WVO₄ (tungsten vanadium oxide) [P-42₁m, no. 113], (100) surface plane, 9.4 Å thick film | PBEsol (remark: doubtful: the cell isn't fully relaxed) | E_surf 1.25 J m⁻²
Ni6In2N [Fm-3m], (111) surface, 4.3 Å film | r2SCAN | E_surf 1.38 J m⁻²
Zn₂In₃ intermetallic [P4/mbm, no. 127], (100) surface plane, 3.6 Å thick film | r2SCAN | E_surf 0.60 J m⁻²
KNa₂Sb (potassium sodium antimonide) [Fm-3m, no. 225], (110) surface plane, 5.4 Å thick film | rev-vdW-DF2 (remark: doubtful: it includes the strain energy of another functional's geometry) | E_surf 0.35 J m⁻²
ordered ZnS₀.₇₅Te₀.₂₅(11-20) [R3m, no. 160], 3.9 Å thick film | PBEsol | E_surf 0.30 J m⁻²
ScZrTaO₆ (scandium zirconium tantalum oxide) [P4₂nm, no. 102], (100) surface plane, 9.6 Å thick film | PBEsol | E_surf 1.17 J m⁻²
Sc₃Ru₂Co intermetallic [Cmmm, no. 65], (010) surface plane, 13.3 Å thick film | BEEF-vdW (remark: doubtful: it includes the strain energy of another functional's geometry) | E_surf 1.96 J m⁻²
SnGeTe2 [Fdd2], (100) surface, 6.5 Å film | PBEsol | E_surf 0.47 J m⁻²
CdZn₃S₂Te₂(11-20) [P3m1, no. 156], 4.1 Å thick film | HSE06 | E_surf 0.20 J m⁻²
PdNi₂InSb (palladium nickel indium antimonide) [P3m1, no. 156], (11-20) surface plane, 8.4 Å thick film | HSE12s (remark: doubtful: it includes the strain energy of another functional's geometry) | E_surf 1.11 J m⁻²
SrPdNiGa₅ intermetallic [Imm2, no. 44], (010) surface plane, 7.1 Å thick film | HSE06 (remark: doubtful: it includes the strain energy of another functional's geometry) | E_surf 1.13 J m⁻²
Ba3SrCa2 [P4/mmm], (110) surface, 13.2 Å film | PBEsol | E_surf 0.40 J m⁻²